orthorhombic B$_3$P$_2$As in Pmm2, #25, neutral boron monovacancy (site 3 of 4), 24-atom cell by r2SCAN => mean outward relaxation of the nearest neighbours around the defect 0.041 Å, maximum change in position of a host atom 0.072 Å
monoclinic Ti$_3$SiO$_8$ in P2/m, #10, neutral titanium monovacancy (site 1 of 2), 48-atom cell by r2SCAN => mean outward relaxation of the nearest neighbours around the defect 0.133 Å, maximum change in position of a host atom 0.266 Å
ScPtPd6 in P4/mmm, neutral Pd-on-Pt antisite, 32-atom cell by r2SCAN => mean outward relaxation of the nearest neighbours around the defect 0.005 Å, maximum change in position of a host atom 0.008 Å
chalcopyrite CdGeAs$_2$ in I-42d, #122, neutral cadmium monovacancy, 32-atom cell by r2SCAN => mean outward relaxation of the nearest neighbours around the defect -0.283 Å, maximum change in position of a host atom 0.307 Å